Relaxed structures from a DFT study of the reaction O-ZrCl3* + H2O → O-ZrCl2(OH)* + HCl (co-reactant's ligand exchange; following O-H* + ZrCl4 → O-ZrCl3* + HCl; the grafted Zr is bonded to one O and one OH of the surface) on amorphous HfO2 with 6.7 OH per nm²

They can include metastable forms, forms that only their symmetry keeps from distorting, and reference structures, such as a clean host or a free molecule. Many lattices were held, and may come from another functional. Learned potentials proposed many of the starting structures, and made any amorphous part.

A slab (3 Cl, 13 H, 28 Hf, 63 O and 1 Zr atoms), relaxed in r2SCAN+rVV10 with the first 49 atoms held:
108
Lattice="11.0452 0 0 -0.3012 10.8186 0 0 0 27.5" pbc="T T F"
H 3.936 6.808 6
O 4.147 7.473 6.655
H 0.503 1.544 7.021
H 2.618 3.776 7.005
O 1.034 0.885 7.479
O 1.971 3.436 7.627
H 6.892 8.544 7.691
O 1.544 9.102 7.869
O 9.528 8.735 8.066
Hf 3.057 7.979 8.209
H 4.377 10.627 8.22
O 2.018 6.307 8.3
O 4.565 9.685 8.312
O 6.901 8.257 8.61
Hf -0.088 9.996 8.559
O 10.165 4.413 8.75
Hf 2.333 1.742 8.914
O 4.261 1.958 8.916
Hf 1.026 4.792 8.981
H 6.879 6.044 8.958
O 9.872 0.572 9.287
O 6.962 5.309 9.578
O 7.571 2.533 9.751
Hf 8.725 8.243 9.782
O 1.72 0.124 9.932
Hf 5.617 9.168 10.042
O 1.548 3.061 10.13
Hf 8.717 4.309 10.109
O 3.958 7.954 10.117
Hf 5.618 2.347 10.356
O 9.403 6.454 10.389
O 10.53 9.066 10.431
O 5.564 0.263 10.567
Hf 8.797 1.012 10.78
O 7.66 9.826 10.836
O 0.983 5.385 10.872
O 5.046 4.194 10.951
O 6.887 7.56 10.973
O 9.74 2.813 11.215
Hf 6.206 5.764 11.69
O 1.466 8.172 11.661
Hf 0.733 10.249 11.7
Hf -0.152 6.857 11.828
Hf 0.517 3.438 11.92
O 7.726 4.499 11.956
O 4.279 2.079 12.061
O 6.846 1.814 12.203
Hf 3.387 7.977 12.179
O 5.192 9.052 12.168
O 9.953 0.168 12.265
O 0.979 1.475 12.333
O 4.182 6.117 12.331
O 2.797 10.177 12.55
Hf 5.162 0.303 12.638
O 10.292 5.036 12.58
Hf 4.023 4.002 12.764
O 9.407 8.11 12.787
Hf 7.384 8.688 12.756
O 2.085 3.878 13.151
O 6.789 6.853 13.484
O 6.69 10.452 13.505
Hf 7.469 3.128 13.605
O 5.773 4.265 13.601
O 0.448 9.917 13.725
O 0.403 6.866 13.893
Hf 10.785 1.065 13.983
O -0.078 3.156 14.206
O 3.028 8.119 14.245
O 8.852 1.73 14.278
O 4.432 0.161 14.529
Hf 10.233 5.152 14.563
Hf 10.159 8.615 14.736
O 8.276 4.712 14.775
Hf 2.251 10.096 14.757
H 5.72 4.959 14.873
O 7.921 8.749 14.863
O 6.53 1.859 15.037
O 3.178 5.208 14.997
O 1.569 1.232 15.056
Hf 1.845 3.333 15.149
Hf 7.904 0.147 15.16
O 3.887 2.892 15.268
Hf 7.475 6.632 15.394
Hf 1.917 6.812 15.363
O 9.613 10.524 15.383
O 9.496 6.85 15.553
O 0.745 5.051 15.806
O 5.801 5.404 15.797
O 0.987 8.632 15.84
Hf 4.907 1.368 16.083
H 5.907 8.375 16.749
O 3.139 10.691 16.685
O 6.575 0.059 16.801
Hf 4.147 4.682 16.777
O 6.566 7.711 16.99
O 2.345 3.588 17.225
O 2.959 6.486 17.15
H 6.172 10.259 17.539
H 2.67 10.576 17.517
O 5.063 2.862 17.557
H 1.663 4.117 17.658
Cl 8.166 5.533 17.937
H 3.108 7.023 17.939
H 5.57 2.992 18.364
O 4.929 5.411 18.532
Zr 6.192 6.736 18.881
Cl 4.741 8.743 19.077
Cl 6.946 6.665 21.131

A slab (3 Cl, 13 H, 28 Hf, 63 O and 1 Zr atoms), relaxed in r2SCAN+rVV10 with the first 49 atoms held:
108
Lattice="11.0452 0 0 -0.3012 10.8186 0 0 0 27.5" pbc="T T F"
H 3.936 6.808 6
O 4.147 7.473 6.655
H 0.503 1.544 7.021
H 2.618 3.776 7.005
O 1.034 0.885 7.479
O 1.971 3.436 7.627
H 6.892 8.544 7.691
O 1.544 9.102 7.869
O 9.528 8.735 8.066
Hf 3.057 7.979 8.209
H 4.377 10.627 8.22
O 2.018 6.307 8.3
O 4.565 9.685 8.312
O 6.901 8.257 8.61
Hf -0.088 9.996 8.559
O 10.165 4.413 8.75
Hf 2.333 1.742 8.914
O 4.261 1.958 8.916
Hf 1.026 4.792 8.981
H 6.879 6.044 8.958
O 9.872 0.572 9.287
O 6.962 5.309 9.578
O 7.571 2.533 9.751
Hf 8.725 8.243 9.782
O 1.72 0.124 9.932
Hf 5.617 9.168 10.042
O 1.548 3.061 10.13
Hf 8.717 4.309 10.109
O 3.958 7.954 10.117
Hf 5.618 2.347 10.356
O 9.403 6.454 10.389
O 10.53 9.066 10.431
O 5.564 0.263 10.567
Hf 8.797 1.012 10.78
O 7.66 9.826 10.836
O 0.983 5.385 10.872
O 5.046 4.194 10.951
O 6.887 7.56 10.973
O 9.74 2.813 11.215
Hf 6.206 5.764 11.69
O 1.466 8.172 11.661
Hf 0.733 10.249 11.7
Hf -0.152 6.857 11.828
Hf 0.517 3.438 11.92
O 7.726 4.499 11.956
O 4.279 2.079 12.061
O 6.846 1.814 12.203
Hf 3.387 7.977 12.179
O 5.192 9.052 12.168
O 9.951 0.156 12.264
O 0.973 1.469 12.334
O 4.176 6.112 12.327
Hf 5.154 0.302 12.634
O 10.3 5.034 12.591
O 2.8 10.17 12.55
Hf 7.383 8.694 12.746
Hf 4.023 4.01 12.768
O 9.414 8.092 12.792
O 2.089 3.833 13.154
O 6.757 6.876 13.462
O 6.679 10.45 13.506
Hf 7.474 3.122 13.614
O 5.77 4.257 13.628
O 0.455 9.906 13.728
O 0.411 6.86 13.9
Hf 10.781 1.054 13.984
O -0.08 3.147 14.22
O 3.038 8.116 14.242
O 8.852 1.719 14.267
O 4.406 0.223 14.517
Hf 10.247 5.146 14.578
Hf 10.172 8.599 14.744
O 8.284 4.715 14.785
O 7.943 8.746 14.836
Hf 2.259 10.096 14.758
H 5.758 4.978 14.886
O 3.197 5.181 14.946
O 1.565 1.22 15.063
O 6.557 1.857 15.081
Hf 7.909 0.124 15.157
Hf 1.841 3.307 15.153
O 3.885 2.877 15.32
Hf 7.492 6.665 15.366
Hf 1.94 6.81 15.363
O 9.624 10.512 15.383
O 9.514 6.832 15.594
O 0.775 5.041 15.808
O 5.829 5.436 15.814
O 1.009 8.615 15.844
Hf 4.938 1.335 16.116
Hf 4.158 4.643 16.695
O 3.157 10.669 16.688
O 6.244 10.77 16.746
O 3.046 6.453 17.107
O 7.002 7.527 17.123
O 2.384 3.571 17.238
H 6.08 9.947 17.235
O 5.233 2.912 17.52
H 2.763 10.437 17.535
H 1.717 4.085 17.711
H 6.127 3.136 17.834
H 3.272 7.022 17.863
Cl 7.831 4.725 18.468
O 4.876 5.347 18.625
Zr 6.452 6.801 18.766
Cl 4.595 8.451 18.991
H 5.111 4.548 19.116
Cl 7.715 7.618 20.593

A slab (3 Cl, 13 H, 28 Hf, 63 O and 1 Zr atoms), relaxed in r2SCAN+rVV10 with the first 49 atoms held:
108
Lattice="11.0452 0 0 -0.3012 10.8186 0 0 0 27.5" pbc="T T F"
H 3.936 6.808 6
O 4.147 7.473 6.655
H 0.503 1.544 7.021
H 2.618 3.776 7.005
O 1.034 0.885 7.479
O 1.971 3.436 7.627
H 6.892 8.544 7.691
O 1.544 9.102 7.869
O 9.528 8.735 8.066
Hf 3.057 7.979 8.209
H 4.377 10.627 8.22
O 2.018 6.307 8.3
O 4.565 9.685 8.312
O 6.901 8.257 8.61
Hf -0.088 9.996 8.559
O 10.165 4.413 8.75
Hf 2.333 1.742 8.914
O 4.261 1.958 8.916
Hf 1.026 4.792 8.981
H 6.879 6.044 8.958
O 9.872 0.572 9.287
O 6.962 5.309 9.578
O 7.571 2.533 9.751
Hf 8.725 8.243 9.782
O 1.72 0.124 9.932
Hf 5.617 9.168 10.042
O 1.548 3.061 10.13
Hf 8.717 4.309 10.109
O 3.958 7.954 10.117
Hf 5.618 2.347 10.356
O 9.403 6.454 10.389
O 10.53 9.066 10.431
O 5.564 0.263 10.567
Hf 8.797 1.012 10.78
O 7.66 9.826 10.836
O 0.983 5.385 10.872
O 5.046 4.194 10.951
O 6.887 7.56 10.973
O 9.74 2.813 11.215
Hf 6.206 5.764 11.69
O 1.466 8.172 11.661
Hf 0.733 10.249 11.7
Hf -0.152 6.857 11.828
Hf 0.517 3.438 11.92
O 7.726 4.499 11.956
O 4.279 2.079 12.061
O 6.846 1.814 12.203
Hf 3.387 7.977 12.179
O 5.192 9.052 12.168
O 9.976 0.172 12.251
O 0.997 1.492 12.346
O 4.173 6.121 12.34
O 2.787 10.183 12.548
Hf 5.164 0.299 12.627
O 10.28 5.044 12.598
Hf 7.384 8.703 12.745
Hf 4.037 3.967 12.801
O 9.422 8.1 12.794
O 2.076 3.988 13.171
O 6.741 6.901 13.47
O 6.697 10.47 13.481
Hf 7.478 3.142 13.593
O 5.802 4.311 13.583
O 0.442 9.912 13.726
O 0.411 6.838 13.928
Hf 10.78 1.067 13.984
O 8.861 1.739 14.237
O -0.05 3.165 14.212
O 3.024 8.134 14.253
O 4.455 0.104 14.52
Hf 10.19 5.123 14.579
O 8.27 4.698 14.8
Hf 10.135 8.618 14.751
O 7.946 8.787 14.829
Hf 2.249 10.106 14.751
H 5.786 4.886 14.936
O 1.577 1.225 15.05
O 3.905 2.838 14.953
Hf 7.905 0.156 15.143
O 6.562 1.897 15.055
Hf 1.897 3.269 15.125
O 3.212 5.318 15.128
Hf 1.893 6.867 15.339
Hf 7.404 6.711 15.387
O 9.622 10.537 15.381
O 9.451 6.839 15.557
O 0.703 5.052 15.905
O 5.87 5.321 15.858
O 1.002 8.662 15.852
Hf 4.896 1.394 15.999
O 3.092 10.778 16.683
O 6.192 10.784 16.675
Hf 4.17 4.773 16.866
O 6.61 7.707 16.913
H 6.077 9.869 16.998
O 2.428 3.593 17.113
H 2.786 0.064 17.424
O 2.491 6.295 17.379
O 5.038 2.904 17.491
H 6.113 7.199 17.579
Cl 10.341 2.897 17.736
Zr 0.919 4.665 18.01
H 5.737 2.994 18.147
H 2.652 6.917 18.099
O 4.97 5.754 18.395
Cl 10.586 6.555 18.573
H 4.643 5.819 19.296
Cl 2.108 4.529 20.102

A slab (3 Cl, 13 H, 28 Hf, 63 O and 1 Zr atoms), relaxed in r2SCAN+rVV10 with the first 49 atoms held:
108
Lattice="11.0452 0 0 -0.3012 10.8186 0 0 0 27.5" pbc="T T F"
H 3.936 6.808 6
O 4.146 7.474 6.655
H 0.503 1.544 7.021
H 2.618 3.776 7.006
O 1.034 0.885 7.479
O 1.971 3.436 7.627
H 6.892 8.544 7.691
O 1.544 9.102 7.87
O 9.528 8.735 8.066
Hf 3.057 7.979 8.209
H 4.377 10.627 8.22
O 2.018 6.307 8.3
O 4.565 9.685 8.312
O 6.901 8.256 8.61
Hf -0.088 9.996 8.558
O 10.165 4.413 8.75
Hf 2.333 1.742 8.914
O 4.261 1.958 8.916
Hf 1.026 4.792 8.981
H 6.879 6.044 8.958
O 9.872 0.572 9.287
O 6.962 5.309 9.578
O 7.57 2.533 9.751
Hf 8.725 8.243 9.782
O 1.72 0.124 9.932
Hf 5.617 9.168 10.042
O 1.548 3.061 10.13
Hf 8.717 4.309 10.109
O 3.958 7.954 10.117
Hf 5.618 2.347 10.356
O 9.403 6.454 10.39
O 10.53 9.066 10.431
O 5.564 0.263 10.567
Hf 8.797 1.012 10.78
O 7.66 9.826 10.836
O 0.983 5.385 10.872
O 5.046 4.194 10.951
O 6.887 7.56 10.973
O 9.74 2.813 11.216
Hf 6.206 5.764 11.69
O 1.466 8.172 11.661
Hf 0.732 10.249 11.7
Hf -0.152 6.857 11.828
Hf 0.517 3.438 11.92
O 7.726 4.499 11.956
O 4.279 2.08 12.061
O 6.846 1.814 12.203
Hf 3.387 7.977 12.179
O 5.192 9.052 12.168
O 9.953 0.168 12.265
O 0.979 1.475 12.333
O 4.182 6.117 12.332
Hf 5.162 0.304 12.638
O 10.291 5.036 12.579
O 2.796 10.177 12.551
Hf 4.023 4.002 12.764
O 9.408 8.109 12.787
Hf 7.385 8.689 12.756
O 2.084 3.879 13.152
O 6.79 6.853 13.482
O 6.691 10.452 13.505
Hf 7.469 3.128 13.605
O 5.772 4.266 13.602
O 0.448 9.917 13.725
O 0.403 6.866 13.893
Hf 10.785 1.065 13.983
O -0.078 3.156 14.206
O 3.027 8.119 14.245
O 8.851 1.731 14.279
O 4.433 0.159 14.529
Hf 10.234 5.152 14.563
Hf 10.16 8.615 14.736
O 8.277 4.712 14.774
Hf 2.251 10.095 14.756
H 5.719 4.961 14.874
O 7.921 8.748 14.862
O 6.528 1.858 15.035
O 3.179 5.209 14.999
O 1.567 1.233 15.056
Hf 1.845 3.334 15.149
Hf 7.904 0.148 15.161
O 3.887 2.892 15.265
Hf 7.476 6.631 15.391
Hf 1.917 6.812 15.364
O 9.612 10.524 15.383
O 9.498 6.849 15.553
O 0.745 5.05 15.807
O 5.801 5.407 15.798
O 0.987 8.632 15.84
Hf 4.905 1.368 16.081
O 3.136 10.694 16.685
O 6.574 0.059 16.801
Hf 4.147 4.684 16.779
H 5.947 8.396 16.759
O 6.586 7.709 16.993
O 2.347 3.587 17.226
O 2.956 6.485 17.153
H 6.17 10.272 17.549
H 2.662 10.584 17.516
O 5.065 2.864 17.556
H 1.665 4.116 17.659
Cl 8.168 5.516 17.938
H 3.111 7.026 17.938
H 5.58 2.992 18.357
O 4.933 5.415 18.532
Zr 6.203 6.736 18.878
Cl 4.753 8.747 19.062
Cl 6.955 6.691 21.129

A slab (3 Cl, 15 H, 28 Hf, 64 O and 1 Zr atoms), relaxed in r2SCAN+rVV10 with the first 49 atoms held:
111
Lattice="11.0452 0 0 -0.3012 10.8186 0 0 0 30" pbc="T T F"
H 3.936 6.808 6
O 4.147 7.473 6.655
H 0.503 1.544 7.021
H 2.618 3.776 7.005
O 1.034 0.885 7.479
O 1.971 3.436 7.627
H 6.892 8.544 7.691
O 1.544 9.102 7.87
O 9.528 8.735 8.066
Hf 3.057 7.979 8.209
H 4.377 10.627 8.22
O 2.018 6.307 8.3
O 4.565 9.685 8.312
O 6.901 8.257 8.61
Hf -0.088 9.996 8.559
O 10.165 4.413 8.75
Hf 2.333 1.742 8.914
O 4.261 1.958 8.916
Hf 1.026 4.792 8.981
H 6.879 6.044 8.958
O 9.872 0.572 9.287
O 6.962 5.309 9.578
O 7.571 2.533 9.751
Hf 8.725 8.243 9.782
O 1.72 0.124 9.932
Hf 5.617 9.168 10.042
O 1.548 3.061 10.13
Hf 8.717 4.309 10.109
O 3.958 7.954 10.117
Hf 5.618 2.347 10.356
O 9.403 6.454 10.389
O 10.53 9.066 10.431
O 5.564 0.263 10.567
Hf 8.797 1.012 10.78
O 7.66 9.826 10.836
O 0.983 5.385 10.872
O 5.046 4.194 10.951
O 6.887 7.56 10.973
O 9.74 2.813 11.216
Hf 6.206 5.764 11.69
O 1.466 8.172 11.661
Hf 0.733 10.249 11.7
Hf -0.152 6.857 11.828
Hf 0.517 3.438 11.92
O 7.726 4.499 11.956
O 4.279 2.079 12.061
O 6.846 1.814 12.203
Hf 3.387 7.977 12.179
O 5.192 9.052 12.168
O 9.956 0.168 12.262
O 0.983 1.475 12.33
O 4.183 6.117 12.33
Hf 5.161 0.304 12.639
O 10.285 5.035 12.574
O 2.8 10.176 12.553
Hf 4.022 4.004 12.76
O 9.401 8.114 12.79
Hf 7.384 8.689 12.755
O 2.086 3.882 13.155
O 6.787 6.85 13.479
O 6.695 10.452 13.5
Hf 7.47 3.128 13.604
O 5.771 4.257 13.597
O 0.451 9.913 13.725
O 0.391 6.863 13.893
Hf 10.791 1.066 13.98
O -0.074 3.154 14.196
O 3.02 8.114 14.241
O 8.859 1.741 14.274
O 4.436 0.162 14.533
Hf 10.219 5.151 14.557
Hf 10.158 8.61 14.743
O 8.263 4.711 14.786
Hf 2.254 10.086 14.759
H 5.753 4.885 14.895
O 7.909 8.749 14.886
O 6.528 1.858 15.037
O 3.197 5.206 15.005
Hf 7.914 0.158 15.149
O 1.569 1.229 15.056
Hf 1.849 3.326 15.151
O 3.885 2.874 15.287
Hf 7.428 6.644 15.39
Hf 1.912 6.799 15.357
O 9.615 10.526 15.374
O 9.464 6.844 15.532
O 0.737 5.039 15.793
O 5.841 5.318 15.824
O 0.983 8.62 15.838
Hf 4.911 1.359 16.092
H 6.048 8.752 16.497
O 6.068 7.794 16.664
O 3.146 10.676 16.685
O 6.595 0 16.78
Hf 4.147 4.694 16.795
O 2.342 3.586 17.232
O 2.861 6.429 17.174
H 2.724 10.494 17.531
O 5.058 2.862 17.582
H 1.665 4.146 17.634
H 6.506 10.436 17.659
Cl 8.065 5.95 18.025
H 2.962 6.986 17.963
H 5.646 3.001 18.33
O 4.985 5.555 18.458
Zr 5.909 7.187 18.646
Cl 3.949 8.51 19.301
Cl 7.368 9.283 19.279
O 6.667 6.789 20.778
H 7.247 6.02 20.851
H 7.223 7.577 20.921

A slab (3 Cl, 15 H, 28 Hf, 64 O and 1 Zr atoms), relaxed in r2SCAN+rVV10 with the first 49 atoms held:
111
Lattice="11.0452 0 0 -0.3012 10.8186 0 0 0 30" pbc="T T F"
H 3.936 6.808 6
O 4.147 7.473 6.655
H 0.503 1.544 7.021
H 2.618 3.776 7.005
O 1.034 0.885 7.479
O 1.971 3.436 7.627
H 6.892 8.544 7.691
O 1.544 9.102 7.87
O 9.528 8.735 8.066
Hf 3.057 7.979 8.209
H 4.377 10.627 8.22
O 2.018 6.307 8.3
O 4.565 9.685 8.312
O 6.901 8.257 8.61
Hf -0.088 9.996 8.559
O 10.165 4.413 8.75
Hf 2.333 1.742 8.914
O 4.261 1.958 8.916
Hf 1.026 4.792 8.981
H 6.879 6.044 8.958
O 9.872 0.572 9.287
O 6.962 5.309 9.578
O 7.571 2.533 9.751
Hf 8.725 8.243 9.782
O 1.72 0.124 9.932
Hf 5.617 9.168 10.042
O 1.548 3.061 10.13
Hf 8.717 4.309 10.109
O 3.958 7.954 10.117
Hf 5.618 2.347 10.356
O 9.403 6.454 10.389
O 10.53 9.066 10.431
O 5.564 0.263 10.567
Hf 8.797 1.012 10.78
O 7.66 9.826 10.836
O 0.983 5.385 10.872
O 5.046 4.194 10.951
O 6.887 7.56 10.973
O 9.74 2.813 11.216
Hf 6.206 5.764 11.69
O 1.466 8.172 11.661
Hf 0.733 10.249 11.7
Hf -0.152 6.857 11.828
Hf 0.517 3.438 11.92
O 7.726 4.499 11.956
O 4.279 2.079 12.061
O 6.846 1.814 12.203
Hf 3.387 7.977 12.179
O 5.192 9.052 12.168
O 9.954 0.169 12.264
O 0.98 1.477 12.335
O 4.181 6.117 12.334
Hf 5.161 0.303 12.638
O 10.291 5.036 12.579
O 2.797 10.177 12.552
Hf 4.022 4.001 12.761
O 9.404 8.108 12.788
Hf 7.384 8.693 12.756
O 2.083 3.885 13.157
O 6.778 6.855 13.48
O 6.689 10.454 13.507
Hf 7.472 3.122 13.606
O 5.772 4.254 13.595
O 0.448 9.917 13.725
O 0.397 6.867 13.896
Hf 10.786 1.067 13.985
O -0.076 3.158 14.211
O 3.028 8.121 14.246
O 8.853 1.728 14.282
O 4.43 0.166 14.529
Hf 10.233 5.154 14.563
Hf 10.156 8.615 14.741
O 8.278 4.709 14.773
Hf 2.25 10.098 14.757
H 5.735 4.898 14.885
O 7.918 8.75 14.863
O 6.532 1.861 15.044
O 3.182 5.212 15.013
O 1.569 1.234 15.06
Hf 7.906 0.142 15.166
Hf 1.851 3.338 15.156
O 3.885 2.888 15.275
Hf 7.454 6.624 15.379
Hf 1.919 6.812 15.362
O 9.615 10.525 15.381
O 9.482 6.85 15.559
O 0.742 5.055 15.812
O 5.823 5.345 15.806
O 0.983 8.63 15.841
Hf 4.908 1.369 16.086
H 5.862 8.386 16.672
O 3.14 10.685 16.684
O 6.577 0.056 16.802
Hf 4.153 4.695 16.802
O 6.462 7.674 16.925
O 2.343 3.601 17.237
O 2.945 6.499 17.158
H 6.196 10.254 17.541
H 2.677 10.56 17.518
O 5.046 2.856 17.577
H 1.658 4.15 17.64
H 3.1 7.05 17.936
Cl 8.195 5.574 17.957
H 9.073 7.586 18.337
H 5.562 2.981 18.378
O 4.934 5.444 18.531
Cl 8.938 8.815 18.76
Zr 6.173 6.815 18.902
Cl 4.725 8.825 19.107
O 6.74 6.634 20.737
H 7.322 6.831 21.469

A slab (3 Cl, 15 H, 28 Hf, 64 O and 1 Zr atoms), relaxed in r2SCAN+rVV10 with the first 49 atoms held:
111
Lattice="11.0452 0 0 -0.3012 10.8186 0 0 0 30" pbc="T T F"
H 3.936 6.808 6
O 4.147 7.473 6.655
H 0.503 1.544 7.021
H 2.618 3.776 7.005
O 1.034 0.885 7.479
O 1.971 3.436 7.627
H 6.892 8.544 7.691
O 1.544 9.102 7.87
O 9.528 8.735 8.066
Hf 3.057 7.979 8.209
H 4.377 10.627 8.22
O 2.018 6.307 8.3
O 4.565 9.685 8.312
O 6.901 8.257 8.61
Hf -0.088 9.996 8.559
O 10.165 4.413 8.75
Hf 2.333 1.742 8.914
O 4.261 1.958 8.916
Hf 1.026 4.792 8.981
H 6.879 6.044 8.958
O 9.872 0.572 9.287
O 6.962 5.309 9.578
O 7.571 2.533 9.751
Hf 8.725 8.243 9.782
O 1.72 0.124 9.932
Hf 5.617 9.168 10.042
O 1.548 3.061 10.13
Hf 8.717 4.309 10.109
O 3.958 7.954 10.117
Hf 5.618 2.347 10.356
O 9.403 6.454 10.389
O 10.53 9.066 10.431
O 5.564 0.263 10.567
Hf 8.797 1.012 10.78
O 7.66 9.826 10.836
O 0.983 5.385 10.872
O 5.046 4.194 10.951
O 6.887 7.56 10.973
O 9.74 2.813 11.216
Hf 6.206 5.764 11.69
O 1.466 8.172 11.661
Hf 0.733 10.249 11.7
Hf -0.152 6.857 11.828
Hf 0.517 3.438 11.92
O 7.726 4.499 11.956
O 4.279 2.079 12.061
O 6.846 1.814 12.203
Hf 3.387 7.977 12.179
O 5.192 9.052 12.168
O 9.974 0.154 12.239
O 0.987 1.478 12.339
O 4.183 6.116 12.334
O 2.793 10.162 12.543
Hf 5.18 0.301 12.639
O 10.294 5.034 12.576
Hf 4.027 4.001 12.775
O 9.404 8.103 12.807
Hf 7.377 8.712 12.774
O 2.083 3.877 13.153
O 6.787 6.867 13.468
Hf 7.467 3.121 13.601
O 5.775 4.279 13.621
O 6.681 10.457 13.563
O 0.443 9.908 13.725
O 0.416 6.856 13.895
Hf 10.774 1.055 13.963
O 8.842 1.709 14.202
O -0.084 3.148 14.213
O 3.028 8.12 14.249
O 4.38 0.219 14.496
Hf 10.261 5.145 14.56
Hf 10.162 8.6 14.749
Hf 2.244 10.088 14.742
O 8.294 4.703 14.764
H 5.715 5.01 14.889
O 7.924 8.724 14.9
O 3.192 5.211 14.986
O 1.545 1.23 15.072
O 6.551 1.887 15.102
Hf 1.847 3.316 15.143
Hf 7.916 0.187 15.249
O 3.888 2.899 15.258
Hf 7.512 6.597 15.343
Hf 1.932 6.809 15.372
O 9.625 10.517 15.379
O 9.524 6.817 15.579
O 0.764 5.039 15.808
O 5.809 5.459 15.816
O 0.985 8.621 15.845
Hf 4.891 1.345 16.077
O 3.111 10.674 16.676
O 6.078 10.681 16.69
Hf 4.146 4.659 16.762
O 8.62 1.484 17.095
H 6.875 8.452 17.119
H 9.573 1.524 17.239
H 8.279 2.388 17.206
O 2.341 3.579 17.225
O 2.972 6.457 17.161
O 7.079 7.513 17.193
H 5.743 10.027 17.329
H 2.618 10.559 17.493
O 5.049 2.829 17.554
H 1.67 4.139 17.638
H 3.204 7.006 17.922
Cl 8.116 4.885 18.042
H 5.497 2.972 18.394
O 4.936 5.326 18.536
Zr 6.359 6.472 18.907
Cl 4.976 8.569 18.978
Cl 7.004 6.453 21.185

A slab (3 Cl, 15 H, 28 Hf, 64 O and 1 Zr atoms), relaxed in r2SCAN+rVV10 with the first 49 atoms held:
111
Lattice="11.0452 0 0 -0.3012 10.8186 0 0 0 30" pbc="T T F"
H 3.936 6.808 6
O 4.147 7.473 6.655
H 0.503 1.544 7.021
H 2.618 3.776 7.005
O 1.034 0.885 7.479
O 1.971 3.436 7.627
H 6.892 8.544 7.691
O 1.544 9.102 7.87
O 9.528 8.735 8.066
Hf 3.057 7.979 8.209
H 4.377 10.627 8.22
O 2.018 6.307 8.3
O 4.565 9.685 8.312
O 6.901 8.257 8.61
Hf -0.088 9.996 8.559
O 10.165 4.413 8.75
Hf 2.333 1.742 8.914
O 4.261 1.958 8.916
Hf 1.026 4.792 8.981
H 6.879 6.044 8.958
O 9.872 0.572 9.287
O 6.962 5.309 9.578
O 7.571 2.533 9.751
Hf 8.725 8.243 9.782
O 1.72 0.124 9.932
Hf 5.617 9.168 10.042
O 1.548 3.061 10.13
Hf 8.717 4.309 10.109
O 3.958 7.954 10.117
Hf 5.618 2.347 10.356
O 9.403 6.454 10.389
O 10.53 9.066 10.431
O 5.564 0.263 10.567
Hf 8.797 1.012 10.78
O 7.66 9.826 10.836
O 0.983 5.385 10.872
O 5.046 4.194 10.951
O 6.887 7.56 10.973
O 9.74 2.813 11.216
Hf 6.206 5.764 11.69
O 1.466 8.172 11.661
Hf 0.733 10.249 11.7
Hf -0.152 6.857 11.828
Hf 0.517 3.438 11.92
O 7.726 4.499 11.956
O 4.279 2.079 12.061
O 6.846 1.814 12.203
Hf 3.387 7.977 12.179
O 5.192 9.052 12.168
O 9.954 0.168 12.266
O 0.98 1.476 12.334
O 4.182 6.118 12.332
Hf 5.162 0.304 12.638
O 10.29 5.037 12.58
O 2.797 10.176 12.552
Hf 4.022 4.001 12.764
O 9.404 8.11 12.782
Hf 7.383 8.691 12.755
O 2.083 3.881 13.152
O 6.783 6.856 13.486
O 6.689 10.453 13.504
Hf 7.475 3.127 13.604
O 5.776 4.258 13.589
O 0.45 9.919 13.725
O 0.397 6.87 13.893
Hf 10.789 1.067 13.985
O -0.076 3.158 14.209
O 3.03 8.121 14.248
O 8.856 1.731 14.278
O 4.432 0.169 14.528
Hf 10.228 5.155 14.564
Hf 10.157 8.614 14.728
O 8.273 4.713 14.782
Hf 2.253 10.099 14.757
H 5.74 4.913 14.866
O 7.926 8.755 14.863
O 6.535 1.864 15.041
O 3.181 5.212 14.997
O 1.571 1.234 15.059
Hf 7.908 0.147 15.158
Hf 1.85 3.337 15.152
O 3.889 2.888 15.263
Hf 7.45 6.64 15.398
Hf 1.915 6.811 15.361
O 9.618 10.525 15.39
O 9.483 6.855 15.551
O 0.742 5.054 15.807
O 5.82 5.358 15.789
O 0.982 8.631 15.841
Hf 4.914 1.372 16.086
H 5.651 8.281 16.598
O 3.15 10.685 16.682
O 6.591 0.065 16.8
Hf 4.158 4.698 16.782
O 6.379 7.72 16.895
O 2.353 3.596 17.226
O 2.939 6.487 17.153
H 6.236 10.2 17.483
H 2.714 10.532 17.526
O 5.059 2.869 17.564
H 1.673 4.135 17.649
H 3.114 7.047 17.922
Cl 8.171 5.704 17.976
H 5.594 3.004 18.352
O 4.97 5.475 18.485
H 8.658 8.289 18.783
Zr 6.133 6.888 18.9
Cl 4.481 8.717 19.083
O 7.848 8.647 19.172
H 8.017 8.684 20.125
Cl 6.67 6.615 21.235
